Computed values

At the DFT (r2SCAN) level, Ca3Rh4Al12 (10-10) [P63/mmc, No. 194] (terminated by half a plane of Ca over 4 Al) shows an electron work function of 3.35 eV.

According to r2SCAN+U, BaLa2NiO5 (011) [Immm, No. 71] (terminated by half a plane of Ba over O) has an out-of-plane displacement of outer barium atoms (positive away from the slab centre) of -0.42 Å.

At the r2SCAN+rVV10 level, Rb3SmP2S8 (10-2) [P21, No. 4] (terminated by S over 2 S) shows an out-of-plane displacement of outer sulfur atoms (positive away from the slab centre) of 0.15 Å.

According to DFT (r2SCAN), the (110) surface of Ni3CdN [Pm-3m] (ending in half a plane of Ni over NiCdN) has an out-of-plane displacement of outer nickel atoms (positive away from the slab centre) of -0.25 Å.

At the DFT (r2SCAN) level, Ge3Se4 (20-1) [C2/m, No. 12] (terminated by Se over Ge) shows a mean in-plane tensile surface stress of -0.1 N/m.

According to hybrid DFT (HSE06), N on O's site in AgVO3·H2O [Pnma] (site 4c at 0.12 0.25 0.95) has a donor level (+1/0) above E_v of 0.51 eV, a donor level (+1/0) below E_c of 2.82 eV, an acceptor level (0/−1) above E_v of 1.27 eV and an acceptor level (0/−1) below E_c of 2.06 eV.

At the r2SCAN+rVV10 level, 3R-MoSe2 [R3m, No. 160] shows a volume per atom of 20.6 Å3/atom.

At the hybrid DFT (HSE06) level, the (011) surface of RbCON4H [P-1] (ending in N over N and N, from the bulk band edges) shows a valence band maximum below the vacuum level of 6.72 eV.

At the r2SCAN with HSE06 band edges level, Bi vacancy in tetragonal scheelite BiVO4 [I41/a] (in the growth that favours it most) (remark: further charges may be stable) shows a defect formation energy E^f for a mid-gap Fermi level of 1.78 eV.

At the r2SCAN with HSE06 band edges level, an Al dopant on a Ta site in B-Ta2O5 (remark: further charges may be stable) shows an unpaired electron number in the q = 0 state of 0.00, an unpaired electron number in the q = -1 state of 1 and an unpaired electron number in the q = -2 state of 0.00.

At the hybrid DFT (HSE06) level, Hf on Y's site next to Hf on Y's site in cubic Y2O3 [Ia-3] shows a double donor level (+2/+1) above E_v of 4.91 eV, a double donor level (+2/+1) below E_c of 0.75 eV, a donor level (+1/0) above E_v of 5.02 eV, a donor level (+1/0) below E_c of 0.64 eV, an acceptor level (0/−1) above E_v of 5.33 eV and an acceptor level (0/−1) below E_c of 0.33 eV.

According to hybrid DFT (HSE06), half-Heusler ScPtSb (100) (terminated by ScSb over Pt, from the bulk band edges) has an EA of 2.83 eV.

According to hybrid DFT (HSE06), Cl migration by the interstitial mechanism in AlAs (zinc-blende, charge +1) (remark: not checked against measurements) has an energy barrier for migration in three dimensions of 1.29 eV.

According to DFT (r2SCAN), Ba3TiO5 (100) [I4/mcm, No. 140] (terminated by Ba over 2 O) has a surface energy σ of 0.66 J/m2.

According to DFT (r2SCAN), V-phase Sc2AlSi2 (100) (terminated by half a plane of Al over Si) has a mean in-plane tensile surface stress of 0.9 N/m.

According to DFT (r2SCAN), HfRhCu2 (112) [I4/mmm, No. 139] (terminated by HfRhCu2 over HfRhCu2) has a mean in-plane tensile surface stress of 2.5 N/m.